## the gas-phase dissociation InEtCl2⁺ → InEtCl + Cl⁺
ωB97M-V//ωB97X-D3(BJ) results
remark: not checked against measurements
energy change on dissociation at 0 K: 7.60 eV

## gas-phase dissociation Cu(acac)(N2)⁺ → Cu(acac)⁺ + N2, acac: acetylacetonato
ωB97M-V//ωB97X-D3(BJ) results
remark: not checked against measurements; the double hybrid and the other functionals disagree
energy change on dissociation at 0 K: 0.63 eV